DFT results

isolated slab with 6 metal-atom layers built from bulk antipolar Pbca HfO2 in the (100) orientation, indexed on a 10.0 × 5.2 × 5.0 Å cell, with 4 H2O taken up on each face per 26 Å² cell; LDA on r2SCAN+rVV10 geometries (remark: not checked against measurements; some molecules are loosely bound and turn easily; sensitive to the arrangement of H); magnitude of the difference between its faces' vacuum levels: 0.01 eV
formation of Ti(CH3)Cl2* and CH3CH(CH2)CH3* from Ti(CH3CH(CH2)CH3)(CH3)Cl2* on the Al-terminated (110) facet of γ-phase TiAl; rev-vdW-DF2 (remark: the saddle has no imaginary mode on a rigid slab); Ti-C distance in the transition state (breaking bond): 3.82 Å; net Bader charge on the adsorbate in the transition state: -1.96 e; zero-point correction to the forward barrier: -0.07 eV